Calculated properties

## hexagonal Eu2 Ir1 Ni3 (No. 194)
r2SCAN results
B$_0$: 114 GPa

## monoclinic F1 Fe1 O1 (No. 14)
HSE06 results
formation energy: -2.16 eV/atom

## orthorhombic Cs1 Se3 Ta1 (No. 62)
r2SCAN+rVV10 results
cell volume per atom: 29.6 Å^3/atom

## monoclinic As1 Os1 Te1 (No. 14)
r2SCAN results
formation energy: -0.21 eV/atom

## rhombohedral F6 Mn1 Sn1 (No. 148)
r2SCAN+U+rVV10 results
formation energy: -2.85 eV/atom

## zircon-type YbAsO$_4$
PBEsol with Hubbard-I f levels results
theoretical energy gap within Hubbard-I (either gapless or with a 4f level as a gap edge): 4.3 eV

## cubic Hg1 Lu1 Mg1 Y1 (No. 216)
r2SCAN results
net magnetization: 0.00 μB/atom

## orthorhombic B2 Cr1 Si2 (No. 58)
PBE results
ρ$_{calc}$: 4.07 g/cm^3
energy relative to the most stable decomposition products: 299 meV per atom
E$_{coh}$: 5.11 eV/atom
DOS(E$_F$): 0.35 per eV per atom

## K5Na7O6 (P1), no spin
r2SCAN results
theoretical minimum direct energy gap: 2.26 eV

## orthorhombic Ni1 Si2 Y2 (No. 63)
r2SCAN results
net magnetization: 0.04 μB/atom

## orthorhombic Au1 Rb1 S1 (No. 63)
r2SCAN+rVV10 results
formation energy: -0.85 eV/atom

## KBa2Ag6 (P6/mmm)
r2SCAN results
ρ$_{calc}$: 5.97 g/cm^3
energy relative to the most stable decomposition products: 37 meV per atom
E$_{coh}$: 2.63 eV/atom
DOS(E$_F$): 0.28 per eV per atom